With r²SCAN, we obtain for ZrRuCoGe in #131 a magnetic moment of 0.25 Bohr magnetons per atom.
With r²SCAN, we obtain for Ba3Mn2FeO9 in #156 ((0001) plane strained biaxially by +0.75%) a magnetic moment of 0.27 Bohr magnetons per atom.
Calculations on PbSrCrSnO6 in #216 with LDA+U yield a magnetic moment of 0.20 Bohr magnetons per atom.
With r²SCAN, we obtain for Zr2CrMnCo2 in #63 ((100) plane strained biaxially by -1.5%) (remark: doubtful: it relaxed to a cell whose proportions differ from the given one's by over 8%) a magnetic moment of 1.08 Bohr magnetons per atom.
Calculations on CrC in Fm-3m (-1% biaxial strain in the (001) plane) with r²SCAN (remark: doubtful) yield a magnetic moment of 0.94 Bohr magnetons per atom.
With BEEF-vdW, we obtain for FePtNi4 in C2/m (+5.4% shear strain between [001] and [010]) a magnetic moment of 0.94 Bohr magnetons per atom.
With r²SCAN, we obtain for FeCoPd4Si10 in C2/m a magnetic moment of 0.08 Bohr magnetons per atom.
With r2SCAN+rVV10, we obtain for MnGeTe4 in C2/m a magnetic moment of 0.43 Bohr magnetons per atom.